DFT results

[HSE06 ΔSCF on r2SCAN geometries] rutile (O2Ti), mercury replacing titanium (HgTi), charge -2, atom: O with 2 Ti at 1.86 to 1.87 Å and 1 Hg at 2.14 Å, 2.1 Å from the defect (remark: such values missed their lab check): ΔEB(O 1s) relative to the perfect crystal = 0.04 eV
[HSE06 ΔSCF on r2SCAN geometries] In2O3 in the amorphous state, O atom (neighbours In at 2.01 Å (which has 6 O), In at 2.10 Å (5 O), In at 2.14 Å (6 O)), defect-free, quenched sample 5 (remark: not checked against measurements; a learned potential made the glass): O 1s core-level binding energy shift relative to the O average in the defect-free film = -0.08 eV
[r2SCAN ΔSCF on HSE06 geometries] amorphous ZrO2 on amorphous Al2O3, O atom (bonded to 3 Zr at 2.02 to 2.25 Å; 4.0 Å from the defect's centre; 4.8 Å into the amorphous ZrO2 from the interface) at interstitial H (charge -1; 2.0 Å into the amorphous ZrO2 from the interface) in a stack (remark: atoms' shifts narrowly missed their lab check; one small model of the interface): ΔBE(O 1s) vs. the interior mean of defect-free amorphous ZrO2 = -0.26 eV
[HSE06 ΔSCF on r2SCAN geometries] β-Ga2O3 (C2/m), defect pair of beryllium replacing gallium and a vacancy on the oxygen sublattice (BeGa–VO), charge -1, on the O site with 3 Ga at 1.84 to 1.94 Å and the Ga site with 6 O at 1.94 to 2.07 Å, atom: O with 1 Be at 1.61 Å and 3 Ga at 1.88 to 2.14 Å, 1.6 Å from the defect (remark: such values missed their lab check): O 1s binding energy shift with respect to the corresponding site in the pristine bulk = -0.19 eV, O 1s core-level shift with respect to the site-averaged pristine bulk value = -0.09 eV
[r2SCAN ΔSCF] amorphous Ga-Zn oxide (Ga:Zn = 1:1), O atom (of a hydroxyl; neighbours Zn at 1.96 Å (which has 4 O), Zn at 2.04 Å (4 O), Zn at 2.12 Å (4 O); H at 0.979 Å; 0.98 Å from the defect) at interstitial H (charge +1; as a hydroxyl; nearest metals Zn at 2.4 Å, Zn at 2.4 Å, Zn at 2.6 Å, Ga at 2.7 Å and Zn at 2.7 Å) (remark: a learned potential made the glass; includes a lasting rearrangement of the glass; without the cell's charged background, about 0.2 eV higher per unit of positive charge): O 1s core-level binding energy shift relative to the O average in the defect-free film = 1.53 eV
[r2SCAN ΔSCF] hafnon (HfO4Si), defect pair of a vacancy on the oxygen sublattice and an interstitial hydrogen atom (V_O–H_i), charge -1, atom: O with 1 Si at 1.62 Å and 2 Hf at 2.24 to 2.32 Å, 4.1 Å from the defect (remark: such values missed their lab check): ΔEB(O 1s) relative to the perfect crystal = -0.77 eV, O 1s BE shift due to initial-state effects, relative to the perfect lattice = -0.68 eV, screening contribution to the O 1s binding-energy shift with respect to the pristine crystal = -0.09 eV
[HSE06 ΔSCF on r2SCAN geometries] cuprite Cu2O, defect pair of chlorine replacing oxygen and an interstitial hydrogen atom (Cl_O–H_i), charge 0, atom: O with 4 Cu at 1.82 to 1.96 Å, 2.0 Å from the defect (remark: such values missed their lab check): ΔEB(O 1s) relative to the perfect crystal = -0.48 eV
[r2SCAN ΔSCF on HSE06 geometries] SiO2 film on the Si(110) substrate, O atom (bonded to 2 Si at 1.64 to 1.67 Å with an angle of 141°; 2.6 Å from the defect's centre; 0.4 Å into the Si from the interface) at a Si vacancy (charge -1; spin moment 1 μB; 2.9 Å into the Si from the interface) in a stack (remark: atoms' shifts narrowly missed their lab check; one small model of the interface; the mean of any spin-split line): O 1s core-level shift relative to the same atom in the defect-free structure = -0.27 eV
[LAK ΔSCF on r2SCAN geometries] amorphous mixed oxide of indium, gallium and zinc in the atomic proportions 5:1:6, O atom (neighbours Ga at 1.94 Å (which has 5 O), In at 2.04 Å (6 O), In at 2.09 Å (5 O); 2.55 Å from the defect) at interstitial H (charge -1; as H on metal; nearest metals In at 1.8 Å, In at 1.9 Å, In at 2.8 Å, Ga at 3.1 Å and In at 3.5 Å) (remark: not checked against measurements; a learned potential made the glass; usually not the lowest form at this charge; includes a lasting rearrangement of the glass; without the cell's charged background, about 0.2 eV higher per unit of positive charge): O 1s core-level binding energy shift relative to the O average in the defect-free film = -0.78 eV
[LAK ΔSCF on r2SCAN geometries] m-phase ZrO2(010) film between TiN(001) contacts with 5.5 added oxygen atoms per square nanometer, O atom (bonded to 1 C at 1.30 Å, 1 Ti at 2.08 Å and 1 Zr at 2.18 Å; bonded to the added C; 1.7 Å into the monoclinic ZrO2(010) from the electrode's outer plane) at interstitial C (1.3 Å outside the electrode's outer plane) in a stack (remark: atoms' shifts narrowly missed their lab check; one small model of the interface): O 1s core-level shift relative to the same atom in the defect-free structure = 2.90 eV